Q: What does r2SCAN+rVV10 give for NaTl2SbCl6 [#14]?
A: The zz component of the Na electric-field-gradient tensor in its principal axis system is 0.157 ×10²¹ V/m², the η_Q(Na) is 0.95, the Na quadrupolar coupling constant C_Q (absolute value) is 0.395 MHz, the highest zero-field quadrupole resonance frequency of the Na nuclei is 0.225 MHz, the zz component of the Tl electric-field-gradient tensor in its principal axis system is -3.29 ×10²¹ V/m² and the η_Q(Tl) is 0.44.

Task: estimate the r2SCAN meta-GGA result for ZrCo4B4 [P42/n].
Answer: zz component of the Zr electric-field-gradient tensor in its principal axis system -5.64 ×10²¹ V/m², η_Q(Zr) 0.00, Zr quadrupolar coupling constant C_Q (absolute value) 24.0 MHz, highest zero-field quadrupole resonance frequency of the Zr nuclei 7.20 MHz, zz component of the Co electric-field-gradient tensor in its principal axis system -2.26 ×10²¹ V/m² and η_Q(Co) 0.56

Q: What does r2SCAN meta-GGA give for Cu6Zn [#148]?
A: The zz component of the Cu electric-field-gradient tensor in its principal axis system is 0.83 ×10²¹ V/m², the η_Q(Cu) is 0.53, the Cu quadrupolar coupling constant C_Q (absolute value) is 4.39 MHz, the highest zero-field quadrupole resonance frequency of the Cu nuclei is 2.30 MHz, the zz component of the Zn electric-field-gradient tensor in its principal axis system is 0.93 ×10²¹ V/m² and the η_Q(Zn) is 0.00.

Task: estimate the r2SCAN meta-GGA result for YRu4Sb12 [#204].
Answer: zz component of the Y electric-field-gradient tensor in its principal axis system 0.00 ×10²¹ V/m², zz component of the Ru electric-field-gradient tensor in its principal axis system 6.25 ×10²¹ V/m², η_Q(Ru) 0.00, Ru quadrupolar coupling constant C_Q (absolute value) 69.5 MHz, highest zero-field quadrupole resonance frequency of the Ru nuclei 20.8 MHz and zz component of the Sb electric-field-gradient tensor in its principal axis system -19.3 ×10²¹ V/m²

Q: What does r2SCAN meta-GGA give for La2Sc3Pt4 [#14]?
A: The zz component of the La electric-field-gradient tensor in its principal axis system is 9.24 ×10²¹ V/m², the η_Q(La) is 0.17, the La quadrupolar coupling constant C_Q (absolute value) is 46.0 MHz and the highest zero-field quadrupole resonance frequency of the La nuclei is 9.83 MHz.

Q: What does r2SCAN meta-GGA give for MgFe2NiC [#123]?
A: The zz component of the Mg electric-field-gradient tensor in its principal axis system is -0.59 ×10²¹ V/m², the η_Q(Mg) is 0.74, the Mg quadrupolar coupling constant C_Q (absolute value) is 2.85 MHz, the highest zero-field quadrupole resonance frequency of the Mg nuclei is 0.787 MHz, the zz component of the Fe electric-field-gradient tensor in its principal axis system is -10.4 ×10²¹ V/m² and the η_Q(Fe) is 0.36.

Q: What does r2SCAN meta-GGA give for CaRh4Ge6 [I-42m]?
A: The zz component of the Ca electric-field-gradient tensor in its principal axis system is 3.83 ×10²¹ V/m², the η_Q(Ca) is 0.00, the Ca quadrupolar coupling constant C_Q (absolute value) is 3.78 MHz, the highest zero-field quadrupole resonance frequency of the Ca nuclei is 0.809 MHz, the zz component of the Rh electric-field-gradient tensor in its principal axis system is 4.98 ×10²¹ V/m² and the η_Q(Rh) is 0.89.

Q: What does r2SCAN meta-GGA give for CrB3 [R-3m]?
A: The zz component of the Cr electric-field-gradient tensor in its principal axis system is -0.075 ×10²¹ V/m², the η_Q(Cr) is 0.00, the Cr quadrupolar coupling constant C_Q (absolute value) is 0.270 MHz, the highest zero-field quadrupole resonance frequency of the Cr nuclei is 0.135 MHz, the zz component of the B electric-field-gradient tensor in its principal axis system is 0.94 ×10²¹ V/m² and the η_Q(B) is 0.17.